DFT results

Bi$_{4}$Pb$_{5}$ [P2$_{1}$/m, monoclinic], (11$\bar{3}$) surface plane / r²SCAN+rVV10 / work function Φ 3.93 eV